{"formula": "LaInAl", "sg": "P-6m2", "case": "neutral Al vacancy, 36-atom cell", "xc": "DFT-r2SCAN", "density of states within about 0.4 eV of the Fermi level [states/eV per atom]": 0.524}
{"formula": "Pt2Te3", "sg": "C2/m", "case": "Mg substituting for Pt (next to 3 Pt and 3 Te), 1 in 12", "xc": "r²SCAN+rVV10", "density of states within about 0.4 eV of the Fermi level [states/eV per atom]": 0.343}
{"formula": "monoclinic Nb₃Ti₅C₄", "sg": "Cm, #8", "case": "neutral Va_{C} (site 1 of 3), simulation box of 24 atoms", "xc": "DFT-PBEsol", "density of states within about 0.4 eV of the Fermi level [states/eV per atom]": 0.714}
{"formula": "orthorhombic InCa₅Si₂", "sg": "Fmmm, #69", "case": "neutral Va_{Ca} (14-fold site), simulation box of 32 atoms", "xc": "DFT-r2SCAN", "density of states within about 0.4 eV of the Fermi level [states/eV per atom]": 0.668}